DFT results

Q: What does DD-PBE0 give for chlorine substituting for oxygen in amorphous InGaZnO4 generated with a cooling rate of 3 K/ps (remark: a learned potential made the glass; not checked against measurements; some of the neutral vacancies are shallow in r2SCAN, and may ionise in a larger cell)?
A: The standard deviation over sites of the Fermi level, counted upwards from the conduction band minimum, at which the ion takes two electrons and parts into a neutral O vacancy and a distant ion (charge +1) is 0.22 eV.